Computed values

Task: estimate the PBE result for NiAs-type VP(10-10) surface (10.9 Å thick film).
Answer: ⟨d_NN⟩ 2.354 angstrom, film thickness (nucleus to nucleus) 9.996 angstrom and minimum atomic pair distance r_min 2.301 angstrom